compound; space group; functional; formation energy [eV per atom]
Cs2SnGeCl6; R3m; HSEsol; -1.48
CTi4; C2/m; r2SCAN; -0.43
AgIr; P4/nmm; r2SCAN; 0.19
H27Li4Pt9; P-3m1; r2SCAN; -0.20
O5TiZn3; Pmma; r2SCAN; -2.17
B2IrZr; Pnma; r2SCAN; -0.79
Sb4Sr3Y2; R3; r2SCAN; -1.24
Mg2Sc2Te5; Cm; r2SCAN+rVV10; -1.23